Fe5Rh (C2/m); optB86b-vdW; net moment 2.3 μB/atom
CoMg (P4/mmm, no. 123); PET-OMat-S (machine-learned potential); lowest optical phonon at the zone centre (negative if imaginary) 259.1 cm⁻¹